Simulation summary

Q: What does HSE06 give for Sr$_{2}$GeTe$_{4}$ [P2$_{1}$/m]?
A: The calculated band gap is 0.8 eV.

Task: estimate the r²SCAN+rVV10 result for ZnInGaSe$_{3}$S [P1].
Answer: elastic constant (C24) 3.0 GPa, elastic constant (C25) 0.1 GPa, elastic constant (C26) -1.0 GPa, elastic constant (C34) 2.5 GPa, elastic constant (C35) 2.6 GPa and elastic constant (C36) 0.0 GPa